Simulation summary

crystal & symmetry & method & result \\
\hline
B$_4$P$_2$BiSb & P$\bar{4}$m2 & r²SCAN & electron effective mass 0.27 m_0 \\
MgSc$_3$N & Pm$\bar{3}$m & r²SCAN & bulk elastic modulus 97 GPa \\